DFT results

monoclinic ZrO2, Cu at the Zr position (Cu_{Zr}), charge +1, spin 1, about C1 symmetry, nucleus: Zr with 7 O at 2.07 to 2.19 Å, 4.46 Å from the atom with the most spin by HSE06 (remark: hardly checked against measurements for such a metal; a lower, rearranged state exists; the isotropic part lacks core polarization) => axial ⁹¹Zr hyperfine coupling b (A∥ = a + 2b) -0.25 MHz